DFT results

rearranged form of amorphous Al2O3 with F, then modified (O replaced by 2 F: 1.8 per nm²), recoil ejection of AlF from the surface, kick along the outward normal to the group AlF as a whole, which has 1 Al-O and 3 Al-F bonds to the surface and whose Al lies 1.46 Å below the highest atom, 1.11 nm² cell at 0 K / r2SCAN molecular dynamics (remark: not checked against measurements; a learned potential made the glass) / kinetic energy left in the outward centre-of-mass motion of AlF2 once free of the surface, estimated for a recoil of 13.15 eV: 1.23 eV / kinetic energy left in the outward centre-of-mass motion of AlF2 once free of the surface, estimated for a recoil of 17.84 eV: 5.70 eV